Calculated properties

At the r2SCAN level, RhNi₃Sc₄ in Pmmm shows a phonon energy at 50% accumulation of the 77 K electrical resistivity of 13 meV.

According to r2SCAN, ZnAg₂BaF₆ in P2₁/c (remark: has imaginary modes; without LO-TO splitting) has an ω_max(Γ) of 443 cm⁻¹.

At the r2SCAN level, rock-salt SrO in Fm-3m shows a dimensionless Fröhlich hole–LO-phonon coupling strength of 4.3 and a dimensionless Fröhlich coupling strength for conduction electrons of 2.5.

At the HSE06 level, La₂GeS₅ in P2₁/c shows an electronic part of the relative permittivity (εel) of 6.17, a refractive index (RI) of 2.48, a birefringence δ of 0.104, a below-gap reflectance of 0.181 and an electronic polarizability of 29.0 Å³ per formula unit.

At the r2SCAN level, lisitsynite (KSi₂BO₆) (remark: signs depend on the cell's orientation) shows a nonlinear optical coefficient d14 of -0.14 pm/V.

According to r2SCAN+U, Ti₂MnF₉ in C2/m (remark: has imaginary modes) has a minimum phonon frequency (negative if imaginary) of -177 cm⁻¹.

According to r2SCAN, zhangpeishanite (BaClF) (T = 600 K) has a lattice thermal conductivity κL of 1.4 W/(m·K), a lattice thermal conductivity without isotope scattering of 1.4 W/(m·K), a lattice thermal conductivity κL for 100 nm grains of 1.2 W/(m·K), a thermal diffusivity of the lattice of 0.82 mm²/s, a ρc_v of 1.74 MJ/(m³ K) and a heat-capacity-weighted anharmonic linewidth-to-frequency ratio in percent of 6.2.

At the r2SCAN level, BaP₈ in P-1 (T = 300 K) shows a lattice thermal conductivity κL in the a direction of 3.0 W/(m·K), a b-axis lattice thermal conductivity of 3.2 W/(m·K) and a LTC along the c-axis of 3.7 W/(m·K).

At the r2SCAN+rVV10 level, KPrSiS4 in P21 (remark: 4f levels left out) shows a spontaneous polarisation of 6.6 μC/cm², an upper bound on the polarization switching barrier of 1.7 meV/atom, a polar double-well depth (upper bound) of 1.7 meV/atom, an ideal polarisation reversal field (upper limit) of 2.6 MV/cm and a nonpolar reference energy per atom above the polar state of 1.7 meV/atom.

According to HSE06 with spin–orbit coupling, electrons in CaGeN2 in I-42d has a Seebeck coefficient at 900 K and a carrier concentration of 1e+18 cm⁻³ of -486 μV K⁻¹, a Seebeck coefficient at 900 K and a carrier concentration of 1e+19 cm⁻³ of -291 μV K⁻¹ and a Seebeck coefficient at 900 K and a carrier concentration of 1e+20 cm⁻³ of -120 μV K⁻¹.

According to r2SCAN with spin–orbit coupling, holes in ZnMgO₂ in I-42d has a Seebeck coefficient at 600 K and a carrier concentration of 1e+18 cm⁻³ of 830 μV K⁻¹, a Seebeck coefficient at 600 K and a carrier concentration of 1e+19 cm⁻³ of 632 μV K⁻¹, a Seebeck coefficient at 600 K and a carrier concentration of 1e+20 cm⁻³ of 434 μV K⁻¹ and a Seebeck coefficient at 600 K and a carrier concentration of 1e+21 cm⁻³ of 244 μV K⁻¹.

At the r2SCAN+rVV10 and r2SCAN level, MgC₂S₂O₆F₆ in R-3 shows a strongest infrared line wavenumber of 1248 cm⁻¹, an intensity of the strongest infrared line of 3147 km/mol, a total IR intensity of 6776 km/mol and a highest infrared-active longitudinal optical mode frequency of 1330 cm⁻¹.